Calculated properties

With r²SCAN, we obtain for Ta2NbWO8 (Imm2) a density of states within about 0.4 eV of the Fermi level of 0.369 states/eV per atom. With LDA, we obtain for murdochite-type MnNi6O8 (#225) (remark: not the ground state) a density of states within about 0.4 eV of the Fermi level of 1.210 states/eV per atom and a largest spin moment on one atom of 0.003 μB. Calculations on trigonal B2NP (#156) with rev-vdW-DF2 yield a density of states within about 0.4 eV of the Fermi level of 0.232 states/eV per atom. Calculations on triclinic Sn3PtP2 (#1) ((001) in-plane biaxial strain of -0.8%) with GGA-PBE yield a density of states within about 0.4 eV of the Fermi level of 0.161 states/eV per atom. Calculations on tetragonal Zn3Mn (#123) ((100) in-plane biaxial strain of +2.25%) with WC yield a density of states within about 0.4 eV of the Fermi level of 0.467 states/eV per atom and a largest spin moment on one atom of 2.933 μB. When unstrained Zn3Mn (α) is measured, the ordered moment is 2.5 μB (for Mn, neutron diffraction). With PW91, we obtain for RuCoIr2Si8 (P2/m) (+3% uniaxial strain along [010]) a density of states within about 0.4 eV of the Fermi level of 0.445 states/eV per atom. Calculations on Fe2PtMn9 (P4/mmm) (+3% uniaxial strain along [100], other dimensions held) with LDA yield a density of states within about 0.4 eV of the Fermi level of 1.462 states/eV per atom, an energy relative to the unstrained cell of 13.54 meV/atom and a uniaxial stress, positive in tension of 13.23 GPa. With GGA-PBEsol, we obtain for orthorhombic Ni2Co3Si10 (#71) ((001) in-plane biaxial strain of +3%) a density of states within about 0.4 eV of the Fermi level of 0.231 states/eV per atom and a mean in-plane stress, positive in tension of 8.098 GPa. With PBE+D3(BJ), we obtain for monoclinic ordered HfSSe0.5Te0.5 (#6) (-1.5% [010] uniaxial strain) (remark: doubtful: the average over energy may be far from the value at the Fermi level itself, and can even change the other way) a density of states within about 0.4 eV of the Fermi level of 0.333 states/eV per atom. With AM05, we obtain for rhombohedral V3MnLi2O8 (#166) (pressure: 2 GPa) a density of states within about 0.4 eV of the Fermi level of 0.583 states/eV per atom, a spin polarisation near the Fermi level of 51.29 % and a largest spin moment on one atom of 2.988 μB. With GGA-PBEsol, we obtain for MnFe2Pd3Ni6 (Pmm2) (+1.6% biaxial strain in the (001) plane) a density of states within about 0.4 eV of the Fermi level of 0.815 states/eV per atom, a spin polarisation near the Fermi level of -42.88 %, a largest spin moment on one atom of 3.455 μB, an energy relative to the unstrained cell of 4.708 meV/atom and a mean in-plane stress, positive in tension of 3.836 GPa. Calculations on rhombohedral FePd (#166) with r²SCAN (remark: not the ground state) yield a density of states within about 0.4 eV of the Fermi level of 0.802 states/eV per atom and a largest spin moment on one atom of 3.011 μB. In experiments on FePd (CuAu type, P4/mmm), the ordered moment is 2.9 μB (for Fe, ordered state). With GFN1-xTB (tight binding), we obtain for orthorhombic Mo3TaS6Se2 (#44) (+2% [100] uniaxial strain, lateral dimensions fixed) a density of states within about 0.4 eV of the Fermi level of 0.355 states/eV per atom. With optB86b-vdW, we obtain for PdNi6Cu2Sn3 (P-3m1) a density of states within about 0.4 eV of the Fermi level of 0.553 states/eV per atom. Calculations on hexagonal WZrB4 (#187) with r²SCAN yield a density of states within about 0.4 eV of the Fermi level of 0.179 states/eV per atom. Calculations on orthorhombic CrZr5N6 (#47) with optB88-vdW yield a density of states within about 0.4 eV of the Fermi level of 0.340 states/eV per atom, a spin polarisation near the Fermi level of 1.47 % and a largest spin moment on one atom of 2.518 μB.